Calculated properties

## 3R-indium monoselenide, Y(In) defect (site 1 of 2), 1 in 14
r2SCAN+D3(BJ) results
remark: doubtful: it includes the strain energy of another functional's geometry
substitution energy: -1.9 eV

## orthorhombic La₃B₂N₄ (Immm), F(N) defect, 1 in 16
BEEF-vdW results
density of states within about 0.4 eV of the Fermi level: 0.181 states/eV per atom

## tetragonal NiCu(001) (I4₁/amd), 15.7 Å film
HLE17 results
remark: doubtful
work function: 5.1 eV

## cubic Ba₆Sr₂Pd (Fm3̄m), neutral Nᵢ defect, 36-atom cell
HSE06 results
largest spin moment on one atom: 0.077 μB

## tetragonal Mg₂AuGaSe₄ (I4̄2m)
HSE06 results
energy of formation: -0.9 eV per atom

## triclinic Ga₆P₂AsSb₃ (P1), neutral V(Ga) defect (site 3 of 6), 24-atom cell
PBEsol results
calculated gap between filled and empty levels: 0.000 eV

## rhombohedral V₂CAs₂ (R3̄m), free-standing 2D crystal, 1 layer
rVV10 results
density of states within about 0.2 eV of the Fermi level: 0.741 states/eV per atom

## tetragonal Ti₂TaGe (P4/mmm)
PET-MAD-S 1.6 (machine-learned potential) results
remark: without LO-TO splitting
top optical phonon: 269 cm⁻¹

## TaNbRu (Fmm2)
HSE06 results
bulk modulus: 249 GPa

## monoclinic Ta₂Nb₃Fe (Cm)
r2SCAN+rVV10 results
remark: doubtful: it includes the strain energy of another functional's geometry
energy of mixing from Ta5Fe and Nb5Fe in the C2/m structure: 16.59 meV/atom

## PdPtSn2S8 (P-1)
r2SCAN+D3(BJ) results
volume: 21 Å³ per atom

## rhombohedral Ag₃SI (silver sulfide iodide) (R3), Te(I) defect, 1 in 9
optB88-vdW results
remark: doubtful: it includes the strain energy of another functional's geometry
substitution energy: 1.3 eV